First-principles data

[PBEsol on r²SCAN+rVV10 geometries] a free-standing (100) film of 6 cation layers cut from polar orthorhombic (Pca21) Hf0.5Zr0.5O2, polar axis c, Hf and Zr in alternate planes, 1×2 cell, bare, doped with 1 Sr for Hf and 1 O vacancy per 51 Å² cell, dopants in the second cation layer at the face with the lower vacuum level before doping (remark: the same calculation in r2SCAN+rVV10 missed its lab check; includes a lasting rearrangement of the host): segregation energy from the film's middle (negative if favorable) = -0.724 eV per Sr